Calculated properties

| formula | space group | theory | result |
|---|---|---|---|
| RbLiZnO2 | No. 156 | MACE-MPA-0 (machine-learned potential) | Hill-averaged shear modulus GH 36.75 GPa; E_Hill 93.03 GPa; elastic stiffness coefficient c11 115.9 GPa; elastic stiffness coefficient c12 41.74 GPa; elastic stiffness coefficient c13 34.10 GPa; elastic stiffness coefficient c33 145.0 GPa |
| Zr6ScGa2C3 | No. 12 | MACE-MPA-0 (machine-learned potential) | Hill-averaged shear modulus GH 36.35 GPa; E_Hill 94.73 GPa; Poisson's ratio (Hill) 0.303; longitudinal wave velocity of the polycrystalline aggregate 4.612 km s⁻¹; polycrystalline transverse sound velocity 2.451 km s⁻¹; θD from elastic constants 313.7 K |
| Zr3TaV4Ge4 | No. 107 | PET-MAD-S 1.6 (machine-learned potential) | Hill-averaged shear modulus GH 53.69 GPa; E_Hill 143.7 GPa; elastic stiffness coefficient c11 306.2 GPa; elastic stiffness coefficient c12 40.39 GPa; elastic stiffness coefficient c13 85.37 GPa; elastic stiffness coefficient c33 295.8 GPa |
| WMo2VC4 | No. 25 | SevenNet-l3i5 (machine-learned potential) | Hill-averaged shear modulus GH 172.6 GPa; E_Hill 447.0 GPa; Poisson's ratio (Hill) 0.295; longitudinal wave velocity of the polycrystalline aggregate 7.842 km s⁻¹; polycrystalline transverse sound velocity 4.230 km s⁻¹; θD from elastic constants 647.9 K |
| Cu2GeTe3 | No. 44 | PET-OMAD-S (machine-learned potential) | Hill-averaged shear modulus GH 19.23 GPa; E_Hill 51.71 GPa; Poisson's ratio (Hill) 0.344; longitudinal wave velocity of the polycrystalline aggregate 3.640 km s⁻¹; polycrystalline transverse sound velocity 1.774 km s⁻¹; θD from elastic constants 199.3 K |
| BaSrSnGe | Amm2 | PET-OMat-S (machine-learned potential) | Hill-averaged shear modulus GH 17.13 GPa; E_Hill 43.26 GPa; Poisson's ratio (Hill) 0.263; longitudinal wave velocity of the polycrystalline aggregate 3.292 km s⁻¹; polycrystalline transverse sound velocity 1.867 km s⁻¹; θD from elastic constants 188.7 K |
| In4AlSb5 | Imm2 | PBEsol | Hill-averaged shear modulus GH 22.17 GPa; E_Hill 57.06 GPa; Poisson's ratio (Hill) 0.287; empirically estimated Vickers hardness 3.348 GPa; longitudinal wave velocity of the polycrystalline aggregate 3.692 km s⁻¹; polycrystalline transverse sound velocity 2.019 km s⁻¹ |
| Mg3Ta2O8 | No. 166 | PET-OMAD-S+D3(BJ) (machine-learned potential) | Hill-averaged shear modulus GH 55.50 GPa; E_Hill 145.6 GPa; elastic stiffness coefficient c11 181.8 GPa; elastic stiffness coefficient c12 124.5 GPa; elastic stiffness coefficient c13 70.33 GPa; elastic stiffness coefficient c33 266.5 GPa |